1L-AlOCl/1L-GaS by r2SCAN+rVV10 with HSE06 band edges (remark: this method failed a lab check: barrier for holes) => valence band offset ΔE_v (positive if lower in the top layer) 2.10 eV
SnS2 on HfNCl by r2SCAN+rVV10 with HSE06 band edges (remark: this method failed a lab check: barrier for holes) => valence band offset ΔE_v (positive if lower in the top layer) -0.0860 eV
1L-ScOBr/1L-Sb2Te3 by r2SCAN+rVV10 with HSE06 band edges (remark: this method failed a lab check: barrier for holes) => valence band offset ΔE_v (positive if lower in the top layer) 2.96 eV
1L-BiOBr/1L-PtTeS by r2SCAN+rVV10 with HSE06 band edges (remark: this method failed a lab check: barrier for holes) => valence band offset ΔE_v (positive if lower in the top layer) 1.43 eV